First-principles data

compound & symmetry & functional & conduction-band deformation potential [eV] \\
\hline
tetragonal ordered Hg0.5Zn0.5Te & #122 & strained cells' levels (r2SCAN, without spin-orbit coupling) & 6.5 \\
cubic La2CdO4 & #227 & strained cells' levels (r2SCAN, without spin-orbit coupling) & 2.4 \\
orthorhombic Rb2Zn5As4 & #63 & strained cells' levels (r2SCAN, without spin-orbit coupling) & 3.7 \\
monoclinic LaAsP4 & #11 & strained cells' levels (r2SCAN, without spin-orbit coupling) & 2.5 \\